Simulation summary

Task: estimate the HSE06 ΔSCF on r2SCAN+rVV10 geometries result for a surface O atom (bonded to H and Hf, and to Ru of the adsorbate; 0.1 Å above the adsorbate-free surface's top heavy atom) beside the adsorbed product of the step Ru(dmbd)(CO)3 → Ru(dmbd)(CO)2* + CO (dmbd = 2,3-dimethylbutadiene) on hydroxylated (-111) surface of monoclinic HfO2 with 2.3 terminal and 2.3 bridging OH groups per nm² (at a coverage of 0.76/nm²) (remark: its lab check passed, but had no case like this; the product may have lower forms).
Answer: O 1s core-level binding energy (CLBE, from the surface's pre-adsorption vacuum level, aligned to one measured peak) 536.29 eV and binding energy offset of the oxygen 1s photoemission peak from the substrate's own peak 1.10 eV

Q: What does PBEsol ΔSCF on r2SCAN+rVV10 geometries give for a surface O atom (bonded to H and Si, and to Hf of the adsorbate; donating an H bond to O; 3.8 Å below the adsorbate-free surface's top heavy atom) beside reacted Hf(OMe)4 (turned into C4H13HfO4 (with H from the slab, on O)) on amorphous SiO2 terminated with 2.1 OSiMe3 and 2.1 OH per nm² (at a coverage of 0.69/nm²) (remark: its lab check passed, but had no case like this; one small patch, and a learned potential made the glass; the surface is metastable, as it has a lower form; other products may be lower)?
A: The O 1s core-level binding energy (CLBE, from the surface's pre-adsorption vacuum level, aligned to one measured peak) is 538.29 eV and the binding energy offset of the oxygen 1s photoemission peak from the substrate's own peak is 0.74 eV.